1. orthorhombic InAlAsSb (space group Pmm2): DFT (PBEsol) lattice parameter a 4.300 angstrom, length of lattice vector b 4.342 angstrom, c-axis length 6.106 angstrom, mass density 4.930 g/cc, average distance from each atom to its closest neighbor 2.584 angstrom
2. SrCaNi4As4 (space group C2/m), +2% uniaxial strain along [100]: SevenNet-0 (machine-learned potential) volume 17 Å³/atom